Calculated properties

DFT-r2SCAN predicts that a neutral Ir vacancy defect (Vac_Ir) in B2 LuIr (Pm-3m) (32-site supercell, μ_Ir at the Ir-rich limit) has a defect formation enthalpy ΔHf of 1.6 eV. DFT-PBEsol predicts that a neutral interstitial N atom (N_i) in cubic vanadium monocarbide (32-site supercell, μ_V at the V-rich limit) has a defect formation enthalpy ΔHf of 4.2 eV. DFT-PBE gives neutral antisite Mo on the Cu sublattice (Mo_Cu) (3-fold site) in Cu2SnMoS6 (R3) (30-atom supercell, elemental reference states) a defect formation enthalpy ΔHf of -0.5 eV. DFT-PBE predicts that a neutral Au vacancy defect (Vac_Au) (8-fold site) in SrAu5 (P6/mmm) (54-site supercell, μ_Au at the Au-rich limit) has a defect formation enthalpy ΔHf of 0.7 eV. BLYP gives a neutral interstitial N atom (N_i) in C15 TaV2 (Fd-3m) (24-site supercell, μ_Ta at the Ta-rich limit) (remark: doubtful: it includes the strain energy of another functional's geometry) a defect formation enthalpy ΔHf of -1.6 eV. DFT-r2SCAN predicts that a neutral Si vacancy (site 3 of 3) in Sn2GeSi5 (Cm) (32-atom cell, from the pure elements) has a defect formation enthalpy ΔHf of 2.1 eV. DFT-PBE gives neutral antisite Ir on the Zr sublattice (Ir_Zr) in ZrTaIr2Si2 (Pmn21) (24-atom supercell, elemental reference states) a defect formation enthalpy ΔHf of 2.5 eV. PET-OMat-S (machine-learned potential) gives neutral antisite Al on the In sublattice (Al_In) (site 2 of 2) in In2Ga3AlN6 (P3m1) (36-atom supercell, elemental reference states) a defect formation enthalpy ΔHf of -3.4 eV. LAK gives neutral antisite Al on the In sublattice (Al_In) in InGaAl2P4 (Pm) (32-atom supercell, elemental reference states) (remark: doubtful: it includes the strain energy of another functional's geometry) a defect formation enthalpy ΔHf of -0.9 eV. DFT-PBE predicts that a neutral As-on-P antisite in Al2AsP (P-4m2) (32-atom cell, from the pure elements) has a defect formation enthalpy ΔHf of 0.3 eV. PET-OMAD-S (machine-learned potential) predicts that a neutral N vacancy defect (Vac_N) (site 1 of 3) in Ga2AlN3 (Cmc21) (24-atom supercell, elemental reference states) has a defect formation enthalpy ΔHf of 3.2 eV. DFT-PBE predicts that a neutral P vacancy defect (Vac_P) in SnCuPF (P4/mmm) (32-atom supercell, elemental reference states) has a defect formation enthalpy ΔHf of 0.9 eV. DFT-PBEsol predicts that neutral antisite Al on the vanadium sublattice (Al_V) (site 1 of 3) in TiV3Al2C2 (P3m1) (32-atom supercell, elemental reference states) has a defect formation enthalpy ΔHf of 1.7 eV. DFT-PBEsol predicts that a neutral interstitial H atom (H_i) in Sn2Ge5Si (P3m1) (32-atom supercell, elemental reference states) has a defect formation enthalpy ΔHf of 1.0 eV. DFT-r2SCAN predicts that neutral antisite Sb on the As sublattice (Sb_As) (site 2 of 4) in In4As3Sb (Cm) (32-atom supercell, elemental reference states) has a defect formation enthalpy ΔHf of 0.4 eV. LAK gives neutral antisite Si on the Nb sublattice (Si_Nb) in NbSi3C4 (P3m1) (32-atom supercell, elemental reference states) (remark: doubtful: it includes the strain energy of another functional's geometry) a defect formation enthalpy ΔHf of -1.2 eV.